First-principles data

1. slab model of the orthorhombic Pca21 ZrO₂ (010) surface (free-standing, 6 cation layers), bulk P along [001], H₂O surface density of 2 per 27 Å² on each of the two faces: r2SCAN+rVV10 (remark: not checked against measurements) longitudinal surface stress along the 5.08 Å edge of the surface cell (negative if compressive) -0.90 N/m, surface stress f⊥ (perpendicular to the 5.08 Å cell edge, positive for tension) -1.45 N/m, magnitude of the surface shear stress along the 5.08 Å cell edge 0.00 N/m